DFT results

Task: estimate the r2SCAN+rVV10 result for F-43m SiGe(110) on R-3m KNdTe2(10-14).
Answer: work of separation 0.663 J/m², shortest distance across 2.64 Å and interface dipole 0.923 eV